According to DFT (PBEsol), Ru5Mo in #187 has a resistivity times mean free path, ρλ (along c) of 5.717 10⁻¹⁶ Ω m².
According to DFT (PBEsol), WC-type NbN in P-6m2 has a resistivity times mean free path, ρλ (along c) of 74.96 10⁻¹⁶ Ω m².
At the DFT (PBEsol) level, cubic Laves phase Zn2Hf (+1.6% biaxial strain in the (001) plane, other dimensions held) shows a resistivity times mean free path, ρλ (along c) of 11.07 10⁻¹⁶ Ω m², an energy relative to the unstrained cell of 7.022 meV/atom and a mean in-plane stress, positive in tension of 4.267 GPa.
At the r2SCAN meta-GGA level, Be in #194 (+2.4% uniaxial strain along [0001], other dimensions held) shows a resistivity times mean free path, ρλ (along c) of 29.33 10⁻¹⁶ Ω m² and a uniaxial stress, positive in tension of 9.182 GPa.
According to r2SCAN meta-GGA, CuPt in #141 has a resistivity times mean free path, ρλ (along c) of 11.20 10⁻¹⁶ Ω m².
At the DFT (PBEsol) level, TaSb2 in #140 shows a resistivity times mean free path, ρλ (along c) of 9.860 10⁻¹⁶ Ω m².
According to r2SCAN meta-GGA, rutile-type RuO2 has a resistivity times mean free path, ρλ (along c) of 14.15 10⁻¹⁶ Ω m².
At the DFT (PBEsol) level, Al4Cu in #87 shows a resistivity times mean free path, ρλ (along c) of 5.921 10⁻¹⁶ Ω m².
At the r2SCAN meta-GGA level, IrO2 in #136 (at 3 GPa) shows a resistivity times mean free path, ρλ (along c) of 16.02 10⁻¹⁶ Ω m².
At the DFT (PBEsol) level, CuSrP in #194 shows a resistivity times mean free path, ρλ (along c) of 213.4 10⁻¹⁶ Ω m².
At the r2SCAN meta-GGA level, B1 TiC (-0.8% biaxial strain in the (001) plane) shows a resistivity times mean free path, ρλ (along c) of 23.42 10⁻¹⁶ Ω m², an energy relative to the unstrained cell of 2.429 meV/atom and a mean in-plane stress, positive in tension of -4.934 GPa.
According to DFT (PBEsol), Ag (+0.75% biaxial strain in the (001) plane) has a resistivity times mean free path, ρλ (along c) of 8.371 10⁻¹⁶ Ω m².